| Crystal | Symmetry | Case | Functional | Remark | Result |
|---|---|---|---|---|---|
| cubic Ca4LaSr3 | Im-3m, cubic | - | PET-OMAD-S (machine-learned potential) | - | average volume per atom 43.1 A^3/atom |
| orthorhombic NbO8Zr3 | Pmm2, orthorhombic | - | DFT (PBE) | doubtful | electronic density of states near the Fermi level (within about 0.4 eV) 0.298 states/eV per atom |
| tetragonal AgAl | P4/mmm, tetragonal | - | MACE-MPA-0 (machine-learned potential) | - | Debye temperature ΘD from the average sound velocity 189.9 K |
| ZrW2 | I41/amd | neutral W vacancy, under -2.4% of biaxial strain in the (001) plane, 24-atom cell, W-rich | LAK | doubtful: it includes the strain energy of another functional's geometry | formation energy E_f 4.13 eV |